Simulation summary

Compound  Symmetry  System  Functional  Remark  Spin density integrated over the atom's Voronoi cell [electrons]  s-orbital spin population in the atom's PAW sphere [electrons]  p-projected spin magnetization within the atom's PAW sphere [electrons]  d contribution to the site's PAW-sphere spin magnetisation [electrons]
diamond cubic Si  Fd-3m  interstitial B, charge 0, spin 1/2, about Cs symmetry, nucleus: Si with 4 Si at 2.32 to 2.35 Å, 6.67 Å from the atom with the most spin  DFT-HSE06  this charge is never the stable one  0.021  0.002  0.004  0.002
4H-silicon carbide  -  Ni$_{Si}$, 4H polytype, charge -2, spin 1, on the hexagonal site of Si, about C3v symmetry, nucleus: Si with 4 C at 1.81 to 1.91 Å, 3.05 Å from the atom with the most spin, mean of 3 alike  DFT-HSE06  -  0.007  0.002  0.003  0.001